Computed values

Formula  Symmetry  Case  Method  Remark  Result
LiTaO3  R3c, rhombohedral  LiNbO3-type crystal, [10-10] tensile test, cell otherwise free to relax  HSE06 on r²SCAN geometries  on a coarse k-mesh that may miss the band edges  band gap (at r2SCAN's highest stress) 4.98 eV
GaAs  F-43m  under a constant hydrostatic pressure of 4 GPa, in tension along [100], other stresses relaxed, stress and strain counted from the hydrostatic state  HSE06 on r²SCAN geometries  on a coarse k-mesh that may miss the band edges  band gap (at r2SCAN's highest stress) 0.00 eV
free-standing monolayer GeSe (puckered)  -  -  G0W0 from r²SCAN  -  calculated band gap 2.65 eV
free-standing monolayer InSe  -  -  rev-vdW-DF2  -  calculated band gap 1.46 eV
CaF2  Fm-3m, cubic  fluorite structure, uniaxial tension along [111], all other stress components relaxed  HSE06 on r²SCAN geometries  past the first instability in r2SCAN; on a coarse k-mesh that may miss the band edges  band gap (at r2SCAN's highest stress) 9.23 eV
free-standing monolayer GaSe  -  -  r²SCAN+rVV10  -  calculated band gap 2.59 eV
AlN  P63mc, hexagonal  ordered alloy with Be substituting for 1 of 8 Al atoms, B4 parent lattice, cell formula Al7BeN8, cell symmetry P3m1, total charge 0, shear plane (10-10), shear direction [-12-10], all other stresses zero  HSE06 on r²SCAN geometries  on a coarse k-mesh that may miss the band edges  band gap (from the highest filled to the lowest empty level, so zero if the guest adds carriers, at r2SCAN's highest stress) 0.00 eV
the Σ19 (532)[-111] symmetric tilt grain boundary in diamond-cubic Si  -  -  r2SCAN  from thin grains and few k-points, so it can be tenths of an eV off  calculated band gap 1.10 eV
CeO2  Fm-3m, cubic  cleavage along the (111) plane, fluorite structure, cleaved between atomic layers 1.57 Å apart, both surfaces O-terminated  r2SCAN  on a k-mesh that may miss the band edges  calculated band gap (at a rigid opening of 1.05 Å) 2.02 eV; calculated band gap (at a rigid opening of 1.4 Å) 2.04 eV; calculated band gap (at a rigid opening of 1.9 Å) 2.07 eV; calculated band gap (at a rigid opening of 2.6 Å) 2.10 eV; calculated band gap (at a rigid opening of 3.6 Å) 2.11 eV
C  Fd-3m  in shear on (001) along [110], other stresses relaxed  r2SCAN  past the first instability in r2SCAN; on a coarse k-mesh that may miss the band edges  band gap (at r2SCAN's highest stress) 0.95 eV
SiC  P63mc, hexagonal  polytype 4H, balanced biaxial tensile strain parallel to (11-20), thickness free to relax  r2SCAN  on a k-mesh that may miss the band edges  calculated band gap (at 10% biaxial strain) 1.74 eV; calculated band gap (at 12% biaxial strain) 1.72 eV; calculated band gap (at 14% biaxial strain) 1.66 eV; calculated band gap (at 16% biaxial strain) 1.63 eV; calculated band gap (at 18% biaxial strain) 1.49 eV; calculated band gap (at 20% biaxial strain) 1.15 eV
Ge  Fd-3m, cubic  stretched along [100] with all other stress components relaxed to a constant 4 GPa hydrostatic pressure, stress and strain in excess of their hydrostatic values  HSE06 on r²SCAN geometries  on a coarse k-mesh that may miss the band edges  band gap (at r2SCAN's highest stress) 0.00 eV